With PBEsol, we obtain for rhombohedral perovskite CsGeCl3 (in the CsGeBr3 lattice) a bulk modulus B of 5 GPa.

Calculations on Cs3Sr (#221) with r²SCAN yield a bulk modulus B of 3 GPa.